Simulation summary

When Bi1 Mg2 Rh3 [#164] is calculated with r2SCAN, the average net Bader charge per Mg atom is 1.60 e, the average net Bader charge per Rh atom is -1.17 e and the average net Bader charge per Bi atom is 0.31 e.

When Ca1 Rh2 Sn4 [#62] is calculated with r2SCAN, the average net Bader charge per Ca atom is 1.35 e, the average net Bader charge per Rh atom is -1.07 e and the average net Bader charge per Sn atom is 0.20 e.

When Bi25 Fe1 O39 [#1] is calculated with r2SCAN+U, the average net Bader charge per Bi atom is 1.87 e, the average net Bader charge per Fe atom is 1.77 e and the average net Bader charge per O atom is -1.24 e.

When Cu2 Y1 Zn1 [#62] is calculated with r2SCAN, the average net Bader charge per Y atom is 1.64 e, the average net Bader charge per Cu atom is -0.63 e and the average net Bader charge per Zn atom is -0.37 e.

When Ru [#42] is calculated with r2SCAN, the average net Bader charge per Ru atom is 0.00 e.

We ran r2SCAN on Ba1 H6 Si1 [#166] and found that its average net Bader charge per Ba atom is 1.49 e, its average net Bader charge per Si atom is 2.81 e and its average net Bader charge per H atom is -0.72 e.

We ran r2SCAN+rVV10 on CePtSb [F-43m] and found that its average net Bader charge per Ce atom is 1.56 e, its average net Bader charge per Pt atom is -1.23 e and its average net Bader charge per Sb atom is -0.33 e.

When CmHBr₂ [#194] is calculated with r2SCAN+rVV10, the mean net atomic charge of curium from Bader analysis is 1.84 e, the average net Bader charge per H atom is -0.58 e and the average net Bader charge per Br atom is -0.63 e.

When Au3 Bi1 Mg2 [#123] is calculated with r2SCAN, the average net Bader charge per Mg atom is 1.63 e, the average net Bader charge per Au atom is -1.21 e and the average net Bader charge per Bi atom is 0.36 e.

We ran r2SCAN on BaPd4As2 [Cmmm] and found that its average net Bader charge per Ba atom is 1.37 e, its average net Bader charge per Pd atom is -0.21 e and its average net Bader charge per As atom is -0.27 e.

When Ca5 F1 Ge3 [#140] is calculated with r2SCAN, the average net Bader charge per Ca atom is 1.37 e, the average net Bader charge per Ge atom is -1.99 e and the average net Bader charge per F atom is -0.91 e.

We ran r2SCAN on Y3PdSn3 [C2/m] and found that its average net Bader charge per Y atom is 1.59 e, its average net Bader charge per Pd atom is -1.18 e and its average net Bader charge per Sn atom is -1.20 e.

When Br6 In2 Sn1 Sr1 [#146] is calculated with r2SCAN+rVV10, the average net Bader charge per Sr atom is 1.59 e, the average net Bader charge per In atom is 0.74 e, the average net Bader charge per Sn atom is 1.23 e and the average net Bader charge per Br atom is -0.72 e.

We ran r2SCAN+rVV10 on F1 Ge1 O3 P1 [#14] and found that its average net Bader charge per Ge atom is 1.46 e, its average net Bader charge per P atom is 3.91 e, its average net Bader charge per O atom is -1.51 e and its average net Bader charge per F atom is -0.84 e.

We ran r2SCAN on Na2CdGe2S6 [Cc] and found that its average net Bader charge per Na atom is 0.88 e, its average net Bader charge per Cd atom is 0.93 e, its average net Bader charge per Ge atom is 1.44 e and its average net Bader charge per S atom is -0.93 e.

When Cl8 Rb1 Tl2 U1 [#10] is calculated with r2SCAN+rVV10, the average net Bader charge per Rb atom is 0.88 e, the average net Bader charge per Tl atom is 0.75 e, the average net Bader charge per U atom is 2.49 e and the average net Bader charge per Cl atom is -0.61 e.

We ran r2SCAN+rVV10 on Se1 Sn1 Y2 [#141] and found that its average net Bader charge per Y atom is 1.71 e, its average net Bader charge per Sn atom is -1.91 e and its average net Bader charge per Se atom is -1.51 e.

We ran r2SCAN+U on Fe4 K1 O12 P3 [#14] and found that its average net Bader charge per K atom is 0.89 e, its average net Bader charge per Fe atom is 1.53 e, its average net Bader charge per P atom is 3.87 e and its average net Bader charge per O atom is -1.55 e.

When Co1 In3 Sc4 [#123] is calculated with r2SCAN, the average net Bader charge per Sc atom is 1.34 e, the average net Bader charge per Co atom is -1.64 e and the average net Bader charge per In atom is -1.24 e.

When Rh5 Ta3 [#65] is calculated with r2SCAN, the average net Bader charge per Ta atom is 1.40 e and the average net Bader charge per Rh atom is -0.84 e.

When Zr2FeCo6 [C2/m] is calculated with r2SCAN, the average net Bader charge per Zr atom is 1.53 e, the average net Bader charge per Fe atom is -0.18 e and the average net Bader charge per Co atom is -0.48 e.

When ThAu2 [P6/mmm] is calculated with r2SCAN, the average net Bader charge per Th atom is 1.84 e and the average net Bader charge per Au atom is -0.92 e.

We ran r2SCAN+rVV10 on C₂H₁₆N₄O₁₈P₂U₂ [#2] and found that its average net Bader charge per N atom is -0.12 e, its average net Bader charge per H atom is 0.29 e, its average net Bader charge per U atom is 3.10 e, its average net Bader charge per C atom is 0.31 e, its average net Bader charge per P atom is 3.67 e and its average net Bader charge per O atom is -1.02 e.

When Cl4 F2 Rb2 Ru1 [#12] is calculated with r2SCAN+rVV10, the average net Bader charge per Rb atom is 0.88 e, the average net Bader charge per Ru atom is 1.71 e, the average net Bader charge per Cl atom is -0.55 e and the average net Bader charge per F atom is -0.64 e.